First-principles data

At the DFT (LDA) level, W2S in C2/m shows a DOS within ~0.4 eV of EF of 0.546 states/eV per atom.